First-principles data

| formula | system | functional | remark | common logarithm of the rate coefficient for the reverse process (per second) at 250 °C |
|---|---|---|---|---|
| clean (100)-oriented TiN surface | reaction [C2H5O]* + Hf(NMe2)4 → NMe2* + [C2H5O]Hf(NMe2)3 (Hf(NMe2)4 = tetrakis(dimethylamido)hafnium) at a full inhibitor layer of ethanol (bound by EtOH → C2H5O* + ½ H2; 6.7 per nm²), less one molecule per cell,, 1.78 nm² cell, gas at 10 Pa | transition-state theory on optB88-vdW//r2SCAN+rVV10 | not checked against measurements; other bonds change too; with estimated vibrations | -8.5 |
| bare W(110) | reaction Hf(NMe2)4 → C8H23HfN4* + H* (by C-H scission; Hf(NMe2)4 = tetrakis(dimethylamido)hafnium) at a full inhibitor layer of butyl(dimethylamino)dimethylsilane (bound by SiMe2(nBu)(NMe2) → SiC8H20N* + ½ H2; 2.0 per nm²), less one molecule per cell,, 1.48 nm² cell, gas at 10 Pa | transition-state theory on r2SCAN+rVV10 | not checked against measurements; other bonds change too; with estimated vibrations | -1.5 |